Calculated properties

La3RhPd2InSn2 [Amm2]; r²SCAN; stiffness coefficient c11: 134 GPa; stiffness coefficient c12: 72.2 GPa; stiffness coefficient c13: 76.6 GPa; stiffness coefficient c22: 124 GPa; stiffness coefficient c23: 59.3 GPa; stiffness coefficient c33: 123 GPa
orthorhombic SrCuS₂ [Cmcm, No. 63]; r²SCAN; stiffness coefficient c44: 33.9 GPa; stiffness coefficient c55: 20.3 GPa; stiffness coefficient c66: 7.4 GPa
BaNi(PO4)2 [C2/m]; r²SCAN+U; stiffness coefficient c44: 45.6 GPa; stiffness coefficient c55: 44.6 GPa; stiffness coefficient c66: 54.8 GPa; stiffness coefficient c15: -20.0 GPa; stiffness coefficient c25: -11.5 GPa; stiffness coefficient c35: -17.8 GPa
hexagonal Mg₂RhAl₃ [P6₃/mmc, No. 194]; r²SCAN; stiffness coefficient c11: 162 GPa; stiffness coefficient c12: 62.8 GPa; stiffness coefficient c13: 63.3 GPa; stiffness coefficient c33: 193 GPa; stiffness coefficient c44: 57.4 GPa
Y3Zn4Al2 [C2/m]; r²SCAN; stiffness coefficient c11: 153 GPa; stiffness coefficient c12: 44.4 GPa; stiffness coefficient c13: 30.0 GPa; stiffness coefficient c22: 163 GPa; stiffness coefficient c23: 42.1 GPa; stiffness coefficient c33: 147 GPa
orthorhombic Ag₅SbSe₄ [Immm, No. 71]; r²SCAN; stiffness coefficient c11: 75.6 GPa; stiffness coefficient c12: 48.4 GPa; stiffness coefficient c13: 40.0 GPa; stiffness coefficient c22: 82.1 GPa; stiffness coefficient c23: 45.3 GPa; stiffness coefficient c33: 108 GPa
RbOH [P21/m]; r²SCAN; stiffness coefficient c44: 3.4 GPa; stiffness coefficient c55: 7.2 GPa; stiffness coefficient c66: 21.3 GPa; stiffness coefficient c15: -0.3 GPa; stiffness coefficient c25: -2.4 GPa; stiffness coefficient c35: 0.1 GPa
tetragonal Sc₃AgIn₂ [P4/mmm, No. 123]; r²SCAN; stiffness coefficient c11: 98.7 GPa; stiffness coefficient c12: 62.9 GPa; stiffness coefficient c13: 68.0 GPa; stiffness coefficient c33: 96.3 GPa; stiffness coefficient c44: 59.3 GPa; stiffness coefficient c66: 52.7 GPa
orthorhombic Ca₃Ni [Cmcm, No. 63]; r²SCAN+rVV10; stiffness coefficient c11: 49.7 GPa; stiffness coefficient c12: 21.2 GPa; stiffness coefficient c13: 20.7 GPa; stiffness coefficient c22: 37.0 GPa; stiffness coefficient c23: 13.8 GPa; stiffness coefficient c33: 41.2 GPa
Sr2PtGeN [P21/m]; r²SCAN; stiffness coefficient c44: 10.1 GPa; stiffness coefficient c55: 28.3 GPa; stiffness coefficient c66: 18.2 GPa; stiffness coefficient c15: -1.2 GPa; stiffness coefficient c25: 1.8 GPa; stiffness coefficient c35: 14.4 GPa
monoclinic Mn₂P₃ [C2/m, No. 12]; r²SCAN; stiffness coefficient c11: 232 GPa; stiffness coefficient c12: 34.7 GPa; stiffness coefficient c13: -14.3 GPa; stiffness coefficient c22: 157 GPa; stiffness coefficient c23: 9.9 GPa; stiffness coefficient c33: 235 GPa
monoclinic Fe₂P₃S [Pm, No. 6]; r²SCAN; stiffness coefficient c44: 114 GPa; stiffness coefficient c55: 182 GPa; stiffness coefficient c66: 187 GPa; stiffness coefficient c15: 5.1 GPa; stiffness coefficient c25: 3.5 GPa; stiffness coefficient c35: -5.7 GPa